formula; system; functional; remark; desorption energy of the etch product [eV]
α-PdCl2(110); reaction Pd(THF)2* + 2 Cl* → Pd vacancy + PdCl2(THF)2(g) at a top Pd atom (originally bonded to 4 Cl), 1.55 nm² cell; HSE06-D3(BJ)//r2SCAN+rVV10; "not checked against measurements; a state may be metastable"; 3.69
β-ZrF4(100) plus one ZrF4 formula unit; reaction Zr(NMe3)2* + 4 F* → ZrF4(NMe3)2(g) at the added Zr atom (originally bonded to 6 F), 1.54 nm² surface cell; r2SCAN+rVV10; not checked against measurements; 2.57